Within SevenNet-0 (machine-learned potential), BaPdBiO6 (space group P312) is found to have an E_f of -1.17 eV per atom.
CoO3V (space group No. 63) was studied in r2SCAN (remark: without LO-TO splitting), where its highest optical phonon frequency at Γ equals 939 cm^-1.
Within r2SCAN, Ag2Pd2Zn (space group No. 139) is found to have a unit cell dimension a of 2.931 Å, a unit-cell edge length c of 17.96 Å, a ρ of 10.63 g/cc and a mean nearest-neighbour (NN) spacing of 2.689 Å.
Within MACE-MPA-0+D3(BJ) (machine-learned potential), ordered Sr0.5Ca0.5Bi2O4 (space group No. 8) is found to have a Voigt–Reuss–Hill shear modulus of 19.46 GPa, a modulus of elasticity (Hill average) of 48.92 GPa, a maximum phonon frequency at Γ (simulation cell) of 652.6 cm^-1, a mixing energy relative to SrBi2O4 and CaBi2O4 in the C2/m structure of 4.802 meV atom⁻¹ and a Hill-averaged Poisson ratio of 0.257.
Pd3Rh2 (space group No. 139) (with the lattice vectors of Rh2Ni3) was studied in PET-OMat-S (machine-learned potential), where its lowest q = 0 optical phonon frequency ν_opt (minus sign if imaginary) equals 141.0 cm^-1.
Pd3AlGa2O6 (space group C2/m) was studied in r2SCAN, where its average bond length from Ga to its 6 closest atoms equals 1.969 Å and its average bond length from Al to its 6 closest atoms equals 1.901 Å.
Within r2SCAN, Al4As3In2P3 (space group No. 156) is found to have an electron band mass of 0.33 m_0.
Within LDA, CaBrF (space group F-43m) is found to have an orientationally averaged electronic relative permittivity εr,∞ of 3.109, a directionally averaged long-wavelength refractive index of 1.763 and a birefringence n∥ − n⊥ relative to the optic axis of 0.000.
CdF6RhTl (space group No. 149) was studied in HSE06 (remark: doubtful: two programs disagree under PBEsol), where its unit-cell edge length c equals 5.976 Å.
Within rVV10, tin selenide (space group No. 156) (-1.2% biaxial strain parallel to (0001)) (remark: doubtful: it relaxed to a cell whose proportions differ from the given one's by over 8%) is found to have a lowest q = 0 optical phonon frequency ν_opt (minus sign if imaginary) of 130.5 cm^-1.
CePdSb (space group No. 194) was studied in PET-OMat-S (machine-learned potential), where its Voigt–Reuss–Hill shear modulus equals 30.40 GPa, its modulus of elasticity (Hill average) equals 79.92 GPa, its C11 equals 141.4 GPa, its C12 equals 81.76 GPa, its C13 equals 44.76 GPa and its C33 equals 75.17 GPa.
Within r2SCAN+D3(BJ)-ATM, Cs2Li2PtO4 (space group C2/m) is found to have a calculated minimum direct band gap of 1.286 eV.
Au2Hf3Nb3 (space group No. 155) was studied in HSE06, where its bulk modulus B0 equals 163 GPa.
Pb5Rh4Sn3 (space group No. 215) (uniaxial [110] strain of +2.4%) was studied in SevenNet-l3i5 (machine-learned potential), where its energy relative to the unstrained structure equals 1.570 meV atom⁻¹ and its uniaxial stress (+ tensile, − compressive) equals 0.892 GPa.
Within WC, CsNaCl2 (space group P4/nmm) is found to have an electron band mass of 0.42 m_0.
HgMg2SSe2 (space group No. 156) was studied in MS-B86bl, where its hole eff. mass (directional harmonic avg.) equals 0.260 m_0.
CuRh2V (space group No. 225) was studied in vdW-DF-cx, where its mean magnitude of the group velocity on the Fermi surface equals 2.652 10⁵ m/s.
Within HSE12s, AgH6LiNaRh (space group No. 156) is found to have a calculated band gap Eg of 3.02 eV.
ordered Al0.5Ga0.5As0.75Sb0.25 (space group No. 38) was studied in r2SCAN, where its ρ equals 4.600 g/cc, its mean nearest-neighbour (NN) spacing equals 2.482 Å, its unit cell dimension a equals 4.099 Å, its b lattice parameter equals 8.204 Å, its unit-cell edge length c equals 11.59 Å and its average bond length from Al to its 4 closest atoms equals 2.512 Å.
Within PBEsol, ordered Al0.75Ga0.25P0.5As0.5 (space group No. 38) is found to have a mean atomic volume of 21.6 Å^3/atom.
Within r2SCAN, ordered Mg0.4Cd0.2Zn0.4O (space group No. 160) is found to have a mean atomic volume of 12.6 Å^3/atom.
delta′-NbN (space group P63/mmc) was studied in r2SCAN (remark: without LO-TO splitting), where its highest optical phonon frequency at Γ equals 664 cm^-1.
Within HSE06, Fe5Ni (space group No. 123) (uniaxial [001] strain of +1.5%) (remark: not the ground state) is found to have a density of states N(E) averaged over approximately EF ± 0.2 eV of 0.392 states/eV per atom, a spin polarization near the Fermi level of -39.74 %, a maximum atom-resolved spin moment of 3.234 Bohr magnetons, an energy relative to the unstrained structure of 1.408 meV atom⁻¹ and a uniaxial stress (+ tensile, − compressive) of 2.282 GPa.
Within PBEsol, ordered Cs0.5K0.5AgO2 (space group No. 5) (-2% biaxial strain parallel to (001)) (remark: without LO-TO splitting) is found to have a highest optical phonon frequency at Γ of 589 cm^-1.
ordered Na2Se0.75S0.25 (space group No. 221) was studied in PET-OMAD-S (machine-learned potential), where its mean atomic volume equals 25.2 Å^3/atom.
C4Mo3Nb5 (space group No. 8) was studied in PET-MAD-S 1.6 (machine-learned potential), where its bulk modulus B0 equals 226 GPa.
Within PET-OMat-S (machine-learned potential), Co2NiPt3Sc6 (space group No. 107) is found to have a Voigt–Reuss–Hill shear modulus of 37.58 GPa, a modulus of elasticity (Hill average) of 102.1 GPa, a maximum phonon frequency at Γ (simulation cell) of 269.0 cm^-1, a mixing energy relative to Sc3CoNi2 and Sc3CoPt2 in the P4/mmm structure of -4.549 meV atom⁻¹, a Hill-averaged Poisson ratio of 0.358 and a longitudinal wave velocity of the polycrystalline aggregate of 4.475 km s⁻¹.
Within r2SCAN+SOC, Ga4Ir2Sc (space group No. 166) is found to have a mean atomic volume of 16.0 Å^3/atom.
YSi2 (space group Fddd) was studied in HSE06, where its calculated band gap Eg equals 0.00 eV. Measurements on YSi2 (phase not stated) find a band gap of 0 eV (metallic, no gap).
rubidium tetrachloropalladate (space group No. 123) (with the lattice vectors of K2PdCl4) was studied in HSE06, where its calculated band gap Eg equals 3.20 eV.
Within vdW-DF-cx, ordered Sn0.25Si1.25Ge0.5C (space group No. 156) is found to have a density of states N(E) averaged over approximately EF ± 0.4 eV of 0.143 states/eV per atom.
AgAlCu (space group No. 9) was studied in PBEsol, where its calculated band gap Eg equals 0.00 eV.